DFT results

## Ga2SbSeBr (Cmc2_1, #36)
HSE06+D3 results
formation energy from the elements: -0.50 eV/atom

## Na2KB3O6 (C2/c, #15)
DFT-r2SCAN results
formation energy from the elements: -2.43 eV/atom

## NbSBr (R3m, #160)
r2SCAN+D4 results
formation energy from the elements: -1.18 eV/atom

## VBiCa2O6 (Cmc2_1, #36)
DFT-r2SCAN results
formation energy from the elements: -2.71 eV/atom

## barium hydroxybromide (Ba(OH)Br) (P6_3mc, #186)
DFT-r2SCAN results
formation energy from the elements: -2.20 eV/atom

## Na5Ir2HF12 (P1)
DFT-r2SCAN results
formation energy from the elements: -2.30 eV/atom

## TiH4As2O9 (Iba2)
DFT-r2SCAN results
formation energy from the elements: -1.55 eV/atom

## W2ScLuN6 (C2/c, #15)
r2SCAN+rVV10 results
formation energy from the elements: -1.20 eV/atom